According to transition-state theory on optB88-vdW//r2SCAN+rVV10, the reaction N-H* + HfCl4 → N-HfCl3* + HCl at a full inhibitor layer of butylamine (bound by BuNH2 → C4H11N*; 1.7 per nm²), less one molecule per cell, on amorphous Si3N4 with 4.3 NH2 and 4.3 NH per nm² (1.16 nm² cell, gas at 10 Pa) (remark: not checked against measurements; from a constrained structure, not a true saddle; its edge-sharing tetrahedra may be unusually reactive; one patch of a glass that a learned potential made; the products lie above the transition state; the slab has a lower form; with estimated vibrations) has a log10 of the net rate per site in s⁻¹, ignoring competing reactions (150 °C) of -3.8, a log10 of the net rate per site in s⁻¹, ignoring competing reactions (250 °C) of 0.1 and a log10 of the net rate per site in s⁻¹, ignoring competing reactions (350 °C) of 2.7.
At the transition-state theory on HSE06-D3(BJ)//r2SCAN+rVV10 level, the reaction O-[C3H9Si]* + Ru(EtCp)2 → O-Ru(EtCp)* + [C3H9Si]EtCp (Ru(EtCp)2 = bis(ethylcyclopentadienyl)ruthenium) at a full inhibitor layer of (dimethylamino)trimethylsilane (bound by SiMe3(NMe2) + H* → SiC3H9* + C2H7N; 2.8 per nm²) on OH-covered Cu2O(100) (5.6 bridging OH per nm²), a model for native Cu oxide (1.43 nm² cell, gas at 10 Pa) (remark: not checked against measurements; from a constrained structure, not a true saddle; the final products' energy is unknown; with estimated vibrations) shows a log10 of the net rate per site in s⁻¹, ignoring competing reactions (150 °C) of -65.4, a log10 of the net rate per site in s⁻¹, ignoring competing reactions (250 °C) of -53.0 and a log10 of the net rate per site in s⁻¹, ignoring competing reactions (350 °C) of -44.5.
At the transition-state theory on optB88-vdW//r2SCAN+rVV10 level, the reaction Ru(chd)(CO)3 → Ru(chd)(CO)2* + CO* (Ru(chd)(CO)3 = tricarbonyl(1,3-cyclohexadiene)ruthenium) at a full inhibitor layer of butanal (bound by butanal → C4H7O* + ½ H2; 5.6 per nm²), less one molecule per cell, on bare TiN(100) slab (1.78 nm² cell, gas at 10 Pa) (remark: not checked against measurements; its electronic state is in doubt; the product can fall back, so it assumes a further step that takes 1 s; with estimated vibrations) shows a log10 of the net rate per site in s⁻¹, ignoring competing reactions (150 °C) of -22.1, a log10 of the net rate per site in s⁻¹, ignoring competing reactions (250 °C) of -20.8 and a log10 of the net rate per site in s⁻¹, ignoring competing reactions (350 °C) of -19.9.
According to transition-state theory on optB88-vdW//r2SCAN+rVV10, the reaction PhSH → S* + C6H5* + H* (in which further bonds part too; PhSH = benzenethiol) on bare (110) face of tungsten (1.13 nm² cell, gas at 10 Pa) (remark: r2SCAN+rVV10 missed its lab check on sticking probabilities; a lower path may exist; other bonds change too; with estimated vibrations) has a log10 of the net rate per site in s⁻¹, ignoring competing reactions (150 °C) of 4.4, a log10 of the net rate per site in s⁻¹, ignoring competing reactions (250 °C) of 4.3, a log10 of the net rate per site in s⁻¹, ignoring competing reactions (350 °C) of 4.3 and a log10 of the net rate per site in s⁻¹, ignoring competing reactions (450 °C) of 4.3.
According to transition-state theory on r2SCAN+rVV10, the reaction MoO2Cl* + H2 → MoHO2* + HCl on amorphous MoO3 with 4.1 OH per nm² (a model of molybdenum's native oxide), carrying the product of O-H* + MoO2Cl2 → O-MoO2Cl* + HCl (1.46 nm² cell, gas at 10 Pa) (remark: not checked against measurements; an approximate top, which may be no true saddle; one patch of a glass that a learned potential made; the precursor's own reaction is doubtful; with estimated vibrations) has a log10 of the net rate per site in s⁻¹, ignoring competing reactions (150 °C) of -12.0, a log10 of the net rate per site in s⁻¹, ignoring competing reactions (250 °C) of -9.2, a log10 of the net rate per site in s⁻¹, ignoring competing reactions (350 °C) of -7.3 and a log10 of the net rate per site in s⁻¹, ignoring competing reactions (450 °C) of -5.9.
According to transition-state theory on rev-vdW-DF2//r2SCAN+rVV10, the reaction Ru(CO)3(tmm·H)* + H2 → RuH(CO)3* + tmm·H2 on amorphous TiO2 with 4.1 OH per nm², carrying the product of O-H* + Ru(tmm)(CO)3 → O-Ru(CO)3(tmm·H)* (1.46 nm² cell, gas at 10 Pa) (remark: not checked against measurements; one patch of a glass that a learned potential made; with estimated vibrations) has a log10 of the net rate per site in s⁻¹, ignoring competing reactions (150 °C) of -11.9, a log10 of the net rate per site in s⁻¹, ignoring competing reactions (250 °C) of -9.0, a log10 of the net rate per site in s⁻¹, ignoring competing reactions (350 °C) of -7.1 and a log10 of the net rate per site in s⁻¹, ignoring competing reactions (450 °C) of -5.7.
At the transition-state theory on optB88-vdW//r2SCAN+rVV10 level, the reaction PhPO3H2 → C6H6O3P* + H* (by C-H scission; PhPO3H2 = phenylphosphonic acid) on bare Cu(111) (0.88 nm² cell, gas at 10 Pa) (remark: r2SCAN+rVV10 missed its lab check on sticking probabilities; assumes that the H is carried off; with estimated vibrations) shows a log10 of the net rate per site in s⁻¹, ignoring competing reactions (150 °C) of -8.8, a log10 of the net rate per site in s⁻¹, ignoring competing reactions (250 °C) of -7.0, a log10 of the net rate per site in s⁻¹, ignoring competing reactions (350 °C) of -6.0 and a log10 of the net rate per site in s⁻¹, ignoring competing reactions (450 °C) of -5.3.
According to transition-state theory on r2SCAN+rVV10, the reaction RuCpEt(CO)2 → Ru(C5H5)Et(CO)* + CO* (RuCpEt(CO)2 = dicarbonyl(cyclopentadienyl)(ethyl)ruthenium) at a full inhibitor layer of (dimethylamino)trimethylsilane (bound by SiMe3(NMe2) → SiC5H14N* + ½ H2; 1.9 per nm²) on bare Ru(0001) (1.57 nm² cell, gas at 10 Pa) (remark: not checked against measurements; from a constrained structure, not a true saddle; the inhibitors move aside, over an unknown barrier; the top may be a constrained point on the way into the layer; with estimated vibrations) has a log10 of the net rate per site in s⁻¹, ignoring competing reactions (150 °C) of -1.9, a log10 of the net rate per site in s⁻¹, ignoring competing reactions (250 °C) of -2.0 and a log10 of the net rate per site in s⁻¹, ignoring competing reactions (350 °C) of -1.9.